First-principles data

Crystal	Symmetry	Functional	Result	measured
B2 YMg	Pm3̄m	r²SCAN	density 3.39 g/cm³; energy above competing phases -25 meV/atom; cohesive energy 3.03 eV/atom; states at Fermi level 1.20 per eV per atom	-
monoclinic Ag₂IrO₄	P2/m	r²SCAN	density 6.65 g/cm³; energy above competing phases 46 meV/atom; cohesive energy 3.92 eV/atom; states at Fermi level 0.16 per eV per atom	-
triclinic Sr₇Ti₆Ir₂VO₂₄	P1	HSE	density 6.03 g/cm³; energy above competing phases 93 meV/atom	-
Cr2AlC MAX phase	P63/mmc	r²SCAN	density 5.27 g/cm³; energy above competing phases -7 meV/atom; cohesive energy 4.68 eV/atom; states at Fermi level 0.44 per eV per atom	density = 5.24 g/cm³ (211 MAX phase)